r2SCAN+rVV10 gives a (103)-oriented GaSnBi surface (I4mm) a γ_surf of 0.48 J/m2.
r²SCAN gives a (100)-oriented BaSrCeZrO6 surface (P-1) a γ_surf of 1.06 J/m2.
r²SCAN gives a (104)-oriented Ce2Ni3ZnSi4 surface (P-4m2) a γ_surf of 1.45 J/m2.
r²SCAN predicts that a (11-3)-oriented SrLaNiRuO6 surface (Pc) has a γ_surf of 1.39 J/m2.
r²SCAN predicts that a (11-21)-oriented Mg2GeO4 surface (P-3m1) has a γ_surf of 1.36 J/m2.
r2SCAN+rVV10 predicts that a (01-12)-oriented Ca3Mg2Ni13 surface (R-3m) has a γ_surf of 1.75 J/m2.
r²SCAN gives a (20-21)-oriented C14 TaCr2 surface (nonmagnetic calculation) a γ_surf of 3.54 J/m2.
r2SCAN+rVV10 gives the (100) surface of Cd5Se4S (Imm2) a γ_surf of 0.49 J/m2.